Calculated properties

According to r2SCAN, orthorhombic La4SiO2 in Cmcm, #63 has a nearest neighbours (La–O) of 2.48 Å and a nearest neighbours (La–Si) of 3.01 Å.
At the r2SCAN level, tetragonal Zn5Ga2 in I4/mmm, #139 shows a nearest neighbours (Zn–Zn) of 2.70 Å and a nearest neighbours (Ga–Ga) of 2.78 Å.
According to r2SCAN, monoclinic Ca2Ru3B5 in C2, #5 has a nearest neighbours (B–B) of 1.65 Å, a nearest neighbours (Ru–B) of 1.92 Å and a nearest neighbours (Ca–B) of 2.70 Å.
At the r2SCAN level, rhombohedral Ba3Pd2Pt7 in R-3m, #166 shows a nearest neighbours (Pd–Pt) of 2.71 Å, a nearest neighbours (Pt–Pt) of 2.78 Å, a nearest neighbours (Ba–Pt) of 3.20 Å and a nearest neighbours (Ba–Pd) of 3.21 Å.
According to r2SCAN, Sc4Co3Au in P4/mmm has a nearest neighbours (Sc–Co) of 2.74 Å and a nearest neighbours (Sc–Au) of 2.84 Å.
According to r2SCAN+rVV10, tetragonal Ba2Pt3AgBi4 in P-4m2, #115 has a nearest neighbours (Pt–Bi) of 2.73 Å, a nearest neighbours (Ag–Bi) of 2.85 Å and a nearest neighbours (Ba–Pt) of 3.62 Å.
According to r2SCAN+U+rVV10, monoclinic Li2Mn2Cl7 in C2/m, #12 has a nearest neighbours (Mn–Cl) of 2.33 Å and a nearest neighbours (Li–Cl) of 2.48 Å.
According to r2SCAN+rVV10, triclinic RbCdGeAs2 in P-1, #2 has a nearest neighbours (Ge–Ge) of 2.42 Å, a nearest neighbours (Ge–As) of 2.44 Å, a nearest neighbours (Cd–As) of 2.64 Å and a nearest neighbours (Rb–As) of 3.39 Å.